First-principles data

Within HSE06 hybrid DFT, a carbon interstitial defect (C_i) in monoclinic HfO2 in P21/c (net spin 1 μB at charge -1 and 0 μB at charge -2, in a metastable form at charge -1) (remark: one charge is never the lowest (negative U); the host also self-traps holes; such values missed their lab check) is found to have an emission FWHM at 0 K for hole capture in charge state -2 of 0.52 eV.